First-principles data

According to rev-vdW-DF2, RuOF4* → RuF4* + O* on Ru(0001) already carrying 5.9 × 10¹⁴ CH3/cm² (1.02 nm² cell) has a Ru-O distance in the transition state (breaking bond) of 2.68 Å, a magnitude of the transition state's imaginary frequency (rigid slab) of 42 cm-1, a net Bader charge on the adsorbate in the transition state of -2.00 e and a zero-point correction to the forward barrier of -0.02 eV.